Q: What does rev-vdW-DF2 give for the reaction Ru(chd)(CO)3* → Ru(cyclo[CH2CHCHCHCHCH])(CO)3* + H* on Ru(10-15) precovered with 5.9 CO per nm² (1.69 nm² cell, chd: 1,3-cyclohexadiene) (remark: this method missed its lab check on clean surfaces' barriers; the barrier may be far too high, as the path may not begin at the reactant's lowest pose; the clean surface was searched harder than the layer; it binds differently on the clean surface; the clean surface's cell may differ in width)?
A: The energy of the transition state less that on the clean surface, both relative to the gas is 1.00 eV.